Computed values

At the binary-encounter-Bethe (BEB) theory on G0W0 levels//ωB97X-D3(BJ) level, gaseous MoF6 (name: molybdenum hexafluoride) (remark: not checked against measurements) shows a maximum total electron ionization cross section σ_max of 10.8 Å² and an electron kinetic energy at the ionisation cross-section peak (E_peak) of 120 eV.
According to r2SCAN+rVV10 + transition-state theory with a kT/h prefactor, an O vacancy in the interface region of SiO2 on relaxed Si0.25Ge0.75(001) (1.4 Å into the amorphous SiO2 from interface 1, total charge 0, reaction: Si-Si + H2 → Si-H + H-Si) (remark: one path at one site in one model; the reactants have a lower arrangement; not checked against measurements) has a log10 of the ZPE-corrected forward rate constant in s⁻¹ at 125 °C of -19.5 and a log10 of the ZPE-corrected forward rate constant in s⁻¹ at 400 °C of -6.0.
At the PBEsol on r2SCAN geometries level, one impact of a neutral 50 eV Ar atom on bare Si(100)-p(2×2) surface with asymmetric dimers (incident at 55° from the normal, on a line that passes 1.52 Å from Si 0.7 Å below the top and 1.34 Å from Si 1.4 Å below the top, slab at 0 K, at the moment of the greatest force on the projectile) (remark: not checked against measurements; one trajectory, not a mean) shows an E_pot relative to the resting slab plus the isolated projectile of 21.01 eV.
According to r2SCAN+rVV10, the reaction O-AlEt2* + O3 → O-AlEt(OOOEt)* (oxidant's insertion; following O-H* + AlEt3 → O-AlEt2* + C2H6; the grafted Al is bonded to one O and one OH of the surface) on hydroxylated α-Al2O3(0001) surface (15.3 bridging OH nm⁻²) (1.37 nm² simulation cell) (remark: not checked against measurements) has an energy change on going from the separated reactants to the product of -4.06 eV.
According to rev-vdW-DF2, a CH3O overlayer on Al-terminated D023-ZrAl3(110) (periodic surface cell of 1.47 square nanometres) (remark: the surface itself rearranges; may be far too high, as forms that rebuild the surface were set aside) has a work function at a coverage of 11.6 per nm² of 2.63 eV, a mean Bader partial charge summed over each adsorbate, at 11.6 adsorbates per square nanometer of -0.91 e, a work function at a coverage of 12.9 per nm² of 2.41 eV and a mean Bader partial charge summed over each adsorbate, at 12.9 adsorbates per square nanometer of -0.91 e.
At the r2SCAN+rVV10 level, the etch step (*Ge)2(*GeH)Ge(SH) + HCl(g) → (*Ge)(*GeH)GeCl(SH) + *GeH (HCl breaking the Ge-Ge back bond) on Ge(100)-(2×1) with one SH and one H on each dimer, all SH on the same side of the dimer row (initial geometry of the site Ge: Ge–S 2.26 Å, Ge–Ge 2.45, 2.46 and 2.50 Å, 1.28 nm² in-plane cell) (remark: not checked against measurements) shows an E_ads before reaction (negative = bound) of -0.31 eV, an energy change from the separated reactants to the product of 0.38 eV and a product energy relative to the isolated reactants, at the most favourable site found of 0.29 eV.
At the r2SCAN level, LiNbO3 (R3c) (LiNbO3 prototype, isotropic in-plane tensile strain in (11-20), out-of-plane dimension relaxed) shows a small-strain biaxial modulus of 255 GPa.
At the r2SCAN level, a pair of substitutional copper (replacing ruthenium) and interstitial boron atoms in Ru (P6_3/mmc) (separated by 3.31 Å, 3 host atoms adjacent to both, 6 Ru around B, 96-site supercell) shows a relaxation volume change ΔV_rel on pairing of -0.1 Å³, a max. displacement of a matrix atom of 0.14 Å, a QTAIM atomic charge q(Cu) of 0.07 e, a shortest Cu-Ru interatomic distance of 2.64 Å, an offset Δr(Cu) from the lattice site of 0.03 Å and a QTAIM atomic charge q(B) of -0.05 e.
At the r2SCAN level, an O atom (bonded to 3 In; 3.62 Å from the defect) at two interstitial H from a split H2 (charge 0; as one H on metal and a hydroxyl; the metals nearest to either H are In at 1.8 Å, Zn at 2.3 Å, Zn at 2.4 Å, In at 2.8 Å and In at 2.8 Å) in amorphous InZnO_x (In/Zn = 5/1) (remark: such values missed their lab check; a learned potential made the glass) shows a C_Q(¹⁷O) of -3.51 MHz and an asymmetry parameter of the nuclear quadrupole interaction of 0.89.
At the optB88-vdW//rev-vdW-DF2 level, EtCpH adsorbed on Al/Ru-terminated RuAl(110) (EtCpH: 1-ethylcyclopentadiene) (remark: the same calculation in rev-vdW-DF2 missed its lab check on binding energies) shows a free energy of adsorption with harmonic vibrational contributions at 200 °C and 10 Pa of -0.63 eV, a free energy of adsorption with harmonic vibrational contributions at 300 °C and 10 Pa of -0.33 eV and a free energy of adsorption with harmonic vibrational contributions at 400 °C and 10 Pa of -0.03 eV.
At the r2SCAN-D4/SMD//B3LYP-D4 level, the aqueous cleavage of the Si-Si bond of SiH2(NH2)-SiH3 (a cluster model of silicon-rich nitride) by OH⁻ (3 extra explicit H2O, [etchant] = 1 M, associative pathway) (remark: this method missed its lab check; the change with temperature is unreliable) shows a log10 of the pseudo-first-order Eyring rate constant per bond in s⁻¹ at 80 °C and 1 mol/L etchant of 6.5.
According to r2SCAN+rVV10, one Ne atom in MgAl2O4 with an amorphous structure (site of lowest insertion energy in one supercell, nearest atom of the unperturbed glass 2.33 Å from its center, tightest contact Ne–O 2.49 Å) (remark: not checked against measurements; a learned potential made the glass) has a solution energy (relative to the free gas, negative if bound) of 0.47 eV and a vibrational zero-point contribution to the solution energy E_sol of 0.04 eV.
At the r2SCAN+rVV10 level, an adsorbed Mo monomer on compressively strained Au(111) (3%, biaxial) shows a minimum adatom–Au distance at the TS of the lowest-barrier hop of 2.71 Å, an elevation above the unadsorbed surface's outermost atom at the activated state of the easiest hop of 2.13 Å, an atoms-in-molecules (AIM) charge at the saddle point of the minimum-barrier hop of 0.71 e and an absolute value of the Hirshfeld-projected spin moment on the adatom, easiest-hop TS of 4.24 Bohr magnetons.
According to r2SCAN, the Pt interstitial in zinc blende CdS (F-43m) (remark: the spin is unsure; a lower state may be missing) has an unpaired-spin count for q = +2 of 0.0, an unpaired-spin count for q = +1 of 1, an unpaired-spin count for q = 0 of 0.0 and a Pt site-projected magnetic moment inside the PAW augmentation sphere, defect charge +1 of 0.43 Bohr magnetons.
At the r2SCAN level, an O vacancy with added H near the Al2O3/In-terminated InAs(001) interface (0.4 Å into the amorphous Al2O3 from interface 1, the upper cation-terminated (001) face of InAs against Al2O3) (remark: one site in one model; one charge is only metastable; the same calculation in HSE06 missed its lab check) shows an ε(0/-1) − E_VBM, InAs of 0.82 eV.
According to r2SCAN, the Re interstitial in TiSi2 (Cmcm) (remark: not checked against measurements) has a Re defect formation energy (reference: elemental bulk Re) of 2.61 eV.
According to r2SCAN+rVV10//rev-vdW-DF2, the reaction SiH3CH3* → CH3* + SiH3* on Si-terminated PtSi(011) (axes b < a < c) precovered with 17.7 Pt per nm² (periodic surface cell of 1.58 square nanometres) (remark: the same calculation in rev-vdW-DF2 missed its lab check on clean surfaces' barriers; an adsorbed state may be short-lived; it may split as it lands; only an estimate, as no saddle converged) has an Ea from the adsorbed reactant of 0.50 eV.
At the r2SCAN level, single-layer SnSe with the SnS-type structure (at +2% biaxial strain, in a form that is relaxed from a start with the two planes slid opposite ways, and the metals close together between the chalcogens, on the polar form's lattice) (remark: not checked against measurements) shows an energy difference ΔE relative to the polar phase of 151.75 meV per 4-atom cell.
At the LAK on r2SCAN geometries level, a Ga atom (bonded to 5 O; 2.92 Å from the defect) at interstitial H (charge -1; as a hydroxyl; nearest metals Ga at 2.3 Å, Ga at 2.5 Å, Ga at 2.5 Å, Ga at 2.9 Å and In at 3.3 Å) in a-In–Ga–Zn–O with cation ratio In:Ga:Zn = 1:4:1 (remark: such values missed their lab check; a learned potential made the glass; metals trap two of the electrons, and in HSE06 such forms are almost never as stable as charge +1; includes a lasting rearrangement of the glass) shows a C_Q (e²qQ/h) of ⁷¹Ga of -20.2 MHz.
At the rev-vdW-DF2 level, the reaction 3 Al(C2H5)3(g) + 2 Ni(CO)4(g) → Ni2Al3(s) + 9 C2H4(g) + 8 CO(g) + 9/2 H2(g) (remark: this method missed its lab check, putting depositions too far uphill) shows a ΔE_rxn (electronic) of 10.54 eV, a ΔG_rxn (200 °C, each gas at 1 bar) of -1.31 eV, a ΔG_rxn (300 °C, each gas at 1 bar) of -3.44 eV and a ΔG_rxn (400 °C, each gas at 1 bar) of -5.54 eV.
According to DD-r2SCAN + one-dimensional multiphonon theory with HSE06 coupling, a Si–vacancy defect pair (Si_{C}–V_{C}) in 4H-SiC (hk configuration on C sites, total magnetic moment 0 μ_B for q = 0 and 1 μ_B for q = -1) (remark: from an extrapolated curve; such values missed their lab check badly, and real capture can be far faster) has a direct NMP electron capture cross section, 300 K, charge state 0 of 4.2e-16 cm².
At the PBEsol + harmonic transition-state theory on rescaled r2SCAN geometries and vibrations level, interstitial S diffusion in TaN (P-6m2) (S replacing N at rest, the N atom expelled, fastest in-plane direction of (001), 1 bar H2S + 1 bar H2, ideal dilute solution, no compound phase) (remark: not checked against measurements; the small cell strains the interstitial, raising its energy; the small cell strains the saddle, raising its energy; a lower path may have been missed) shows a log₁₀[Φ/(atoms m⁻¹ s⁻¹)] at 100 °C of -132.6, a log₁₀[Φ/(atoms m⁻¹ s⁻¹)] at 400 °C of -64.8 and a log₁₀[Φ/(atoms m⁻¹ s⁻¹)] at 800 °C of -33.3.
At the LAK on r2SCAN geometries level, In2O3 (Ia-3) doped on O sites at an atomic ratio S/(S + O) = 4.17% (1.9×10²¹ cm⁻³) (neutral dopants on a regular lattice, r2SCAN cell of the dopant-free crystal, SOC off) (remark: not checked against measurements) shows a number of free carriers per dopant atom in the host bands of 0.00.
At the DD-PBE0 on r2SCAN geometries level, an extra Ta atom in hydrogenated amorphous silicon nitride (SiN:H) with 20% H (charge 0, mean over cells' lowest sites) (remark: not checked against measurements; the glass is a bond-switching model; the glass settled further in some cells) shows a formation energy with μ_Ta set to the energy of an isolated Ta atom of -5.68 eV.